Computed values

amorphous InGaZnO4 cooled from the melt at 270 K/ps, Ga atom (with a share of the trapped electrons; neighbours O at 1.83, 1.86 and 1.89 Å; nearest metal In at 2.63 Å; 3.99 Å from the defect) at interstitial H (charge -1; as a hydroxyl; nearest metals Ga at 2.2 Å, Ga at 2.3 Å, Ga at 2.6 Å, Zn at 2.7 Å and Ga at 2.8 Å); HSE06 on r2SCAN geometries (remark: such values missed their lab check; a learned potential made the glass; metals trap two of the electrons, and in HSE06 such forms are almost never as stable as charge +1; includes a lasting rearrangement of the glass; the sign means little, as η is near 1); quadrupole coupling C_Q of ⁷¹Ga 9.4 MHz; field-gradient asymmetry η 0.98